Simulation summary

[Al(HO$_{2}$)$_{3}$(H$_{2}$O)$_{3}$] in water, octahedral, singlet, ligand bound by 3 O, protonated at O ×3; ligand, in any protonation state: peroxide | B3LYP-D4/C-PCM with 12 explicit outer waters | average distance from aluminum to the oxygen donor atoms of the ligand: 1.879 angstrom | average Al–O distance to the coordinated water molecules: 1.951 angstrom | H-bond count with outer waters (solute as donor): 6 | total number of HBs accepted from the outer solvating waters: 5